Calculated properties

orthorhombic DyNi₄Si (space group Cmmm) by DFT (r2SCAN) => width of hyperbolic range 0.00 eV, mean interband ε2 from 800 to 2500 nm 48
orthorhombic CaSn₂F₁₁ (space group Ibam) by hybrid DFT (HSE06) => sizes of the largest moments within atomic spheres (F) 0.85 μB